## Sc₂Mn₃Fe (P6₃/mmc, hexagonal)
DFT-r2SCAN results
remark: doubtful
formation enthalpy: 0.08 eV per atom

## Mg₃Al₂S₅Se (R3, rhombohedral)
DFT (LDA) results
remark: doubtful: it includes the strain energy of another functional's geometry
formation enthalpy: -1.32 eV per atom

## Hg₃PdGa₂Al₃ (P6̄2m, hexagonal)
DFT-r2SCAN results
formation enthalpy: 0.00 eV per atom

## Rb₂TlAs (Amm2, orthorhombic)
WC results
formation enthalpy: -0.27 eV per atom

## Zn2SnPbAs2Sb2 (Ama2)
DFT-r2SCAN results
formation enthalpy: -0.10 eV per atom

## Cs2CaSnO4 (P1)
MS-B86bl results
remark: doubtful: it includes the strain energy of another functional's geometry
formation enthalpy: -1.64 eV per atom

## Ta₆Al₇ (R3̄m, rhombohedral)
DFT (LDA) results
remark: doubtful: it includes the strain energy of another functional's geometry
formation enthalpy: -0.23 eV per atom

## Fe₂AlGe (Fmm2, orthorhombic), ferromagnetic order
BEEF-vdW results
remark: doubtful: it includes the strain energy of another functional's geometry
formation enthalpy: -0.18 eV per atom